Simulation summary

## Ba2Cl3F [Pmc21]
RPBE+D3 results
remark: doubtful: it includes the strain energy of another functional's geometry
ΔH_mix relative to BaF₂ (Pnma) and BaCl₂ (Pnma): 11.17 meV per atom